Computed values

At the HSE06 + spin-orbit coupling level, hole-type charge carriers in TiMgAg$_2$Se$_4$ (space group I$\bar{4}$) shows a maximum power factor per unit relaxation time (PF/τ) at 300 K of 16 ×10¹⁰ W/(m K² s), a maximum power factor per unit relaxation time (PF/τ) at 600 K of 33 ×10¹⁰ W/(m K² s) and a maximum power factor per unit relaxation time (PF/τ) at 900 K of 40 ×10¹⁰ W/(m K² s).

At the r2SCAN+U and HSE06 level, VMnMg$_2$O$_6$ (space group P1) (remark: signs depend on the cell's orientation) shows a piezoelectric coefficient d$_{31}$ of 1.4 pC/N, a piezoelectric coefficient d$_{32}$ of -1.7 pC/N, a piezoelectric coefficient d$_{33}$ of -8.5 pC/N, a piezoelectric coefficient d$_{34}$ of -2.8 pC/N, a piezoelectric coefficient d$_{35}$ of 1.1 pC/N and a piezoelectric coefficient d$_{36}$ of 3.0 pC/N.

At the r2SCAN + spin-orbit coupling level, hole-type charge carriers in Na$_3$BO$_3$ (sodium orthoborate) (space group P2$_1$/c) (remark: The holes are so heavy that they may hop rather than move in bands, which the calculation assumes) shows a 900 K Seebeck coefficient when doped to 1e+18 carriers per cubic centimeter of 861 uV/K, a 900 K Seebeck coefficient when doped to 1e+19 carriers per cubic centimeter of 662 uV/K, a 900 K Seebeck coefficient when doped to 1e+20 carriers per cubic centimeter of 464 uV/K and a 900 K Seebeck coefficient when doped to 1e+21 carriers per cubic centimeter of 265 uV/K.

According to r2SCAN+U and HSE06, InCrB$_2$O$_6$ (space group R$\bar{3}$) has a low-frequency dielectric constant of 8.5.

At the HSE06 + spin-orbit coupling level, hole-type charge carriers in CaGeF$_6$ (space group Fm$\bar{3}$m) (remark: The holes are so heavy that they may hop rather than move in bands, which the calculation assumes) shows a 900 K Seebeck coefficient when doped to 1e+18 carriers per cubic centimeter of 909 uV/K, a 900 K Seebeck coefficient when doped to 1e+19 carriers per cubic centimeter of 711 uV/K, a 900 K Seebeck coefficient when doped to 1e+20 carriers per cubic centimeter of 513 uV/K and a 900 K Seebeck coefficient when doped to 1e+21 carriers per cubic centimeter of 314 uV/K.

According to DFT-r2SCAN, IrPdCaO$_6$ (space group P$\bar{3}$1c) has a highest lattice vibrational frequency of 701 1/cm, a DOS-weighted average phonon frequency ω$_{av}$ of 378 1/cm, a Debye temperature from the first moment of the phonon density of states of 724 K, a largest phonon DOS gap of 140 1/cm, a zero-point energy (ZPE) of 70.2 meV per atom and a c$_v$ at 298 K of 0.384 J g⁻¹ K⁻¹.

At the DFT-r2SCAN level, Sr2InRuO6 (space group P21/c) (at 300 K) shows a phonon thermal conductivity along the a axis of 3.5 W m⁻¹ K⁻¹, a κ$_L$ along b of 3.5 W m⁻¹ K⁻¹ and a lattice thermal conductivity along the c axis of 3.7 W m⁻¹ K⁻¹.

At the DFT-r2SCAN level, Mg$_2$BN$_2$Cl (space group Pbca) shows a shortest B–N distance of 1.33 Å, a shortest Mg–N distance of 2.04 Å and a shortest Mg–Cl distance of 2.57 Å.

At the HSE06 + spin-orbit coupling level, conduction-band electrons in Zn$_2$Ge$_2$AsP$_3$ (space group C2) shows a maximum power factor divided by relaxation time at 300 K with a Seebeck coefficient magnitude of at least 100 μV/K of 19 ×10¹⁰ W/(m K² s).

According to r2SCAN+rVV10 and r2SCAN, Tl$_3$BSe$_3$ (space group P2$_1$/m) has a dimensionless Fröhlich coupling strength for electrons of 1.32, an electron polaron binding energy of 18 meV, an effective mass of the electron polaron of 0.34 m0, a dimensionless Fröhlich hole–phonon coupling constant of 1.77, a binding energy of the hole polaron of 24 meV and a hole polaron effective mass of 0.67 m0.

At the r2SCAN+U level, MnCa$_4$O$_5$ (space group I4/m) shows an average on-site IFC (Ca) of 160 N/m, an average on-site IFC (Mn) of 91 N/m and an average on-site IFC (O) of 123 N/m.

At the r2SCAN + spin-orbit coupling level, conduction-band electrons in Cs$_2$S (cesium sulfide) (space group Pnma) shows a 300 K Seebeck coefficient when doped to 1e+18 carriers per cubic centimeter of -367 uV/K, a 300 K Seebeck coefficient when doped to 1e+19 carriers per cubic centimeter of -186 uV/K, a 300 K Seebeck coefficient when doped to 1e+20 carriers per cubic centimeter of -84 uV/K and a 300 K Seebeck coefficient when doped to 1e+21 carriers per cubic centimeter of -23 uV/K.

According to r2SCAN + spin-orbit coupling, conduction-band electrons in GaMgAgTe$_3$ (space group Cm) (remark: The undoped crystal's own electrons and holes change the coefficient by 10 μV/K or more up to 10¹⁸ per cm³ at 600 K and up to 10¹⁹ at 900 K, and the second set's often at heavier doping and lower temperature too. Those values hang on the gap, and on giving electrons and holes the same relaxation time. r2SCAN usually makes a gap too narrow. HSE06 gives these bands a gap of 0.97 eV) has a maximum power factor divided by relaxation time at 300 K with a Seebeck coefficient magnitude of at least 100 μV/K of 6.8 ×10¹⁰ W/(m K² s).

At the DFT-r2SCAN level, Mg$_3$P$_2$ (magnesium phosphide) (space group Ia$\bar{3}$) shows an rms atomic displacement of magnesium per Cartesian direction at 0 K of 0.059 Å and an rms atomic displacement of phosphorus per Cartesian direction at 0 K of 0.051 Å.

At the HSE06 + spin-orbit coupling level, conduction-band electrons in SnICl (space group Pnma) shows a maximum power factor per unit relaxation time (PF/τ) at 300 K of 10 ×10¹⁰ W/(m K² s), a maximum power factor per unit relaxation time (PF/τ) at 600 K of 27 ×10¹⁰ W/(m K² s) and a maximum power factor per unit relaxation time (PF/τ) at 900 K of 42 ×10¹⁰ W/(m K² s).

At the DFT-r2SCAN level, MnCa$_2$As$_2$ (space group Cmc2$_1$) shows a calculated band gap of 1.32 eV.